Crystal, Case, Method, Remark, "Infrared intensity (per cell, field normal to the surface) [km/mol]"
α-cristobalite SiO2(101) surface with 4.9 single silanol groups per nm², "band of the O-H stretch of weakly hydrogen-bonded OH bonded to Si (one mode per cell) at the reacting site after the step O-H* + Hf(OiPr)4 → O-Hf(OiPr)3* + iPrOH, 1.6 nm² cell", GGA-PBEsol, not checked against measurements; another conformer than in r2SCAN+rVV10; the product may have lower forms, 8.6